DFT results

crystal; symmetry; system; method; remark; E_surf [J m-2]; experimental value
monoclinic O2Zr(010) slab; P21/c, no. 14; film thickness 10.5 Å; revPBE; doubtful: it includes the strain energy of another functional's geometry; 2.24; O2Zr (monoclinic, P21/c): mean surface energy = 3.4 J/m² (surface enthalpy, anhydrous surface, averaged over facets, calorimetry on nanoparticles)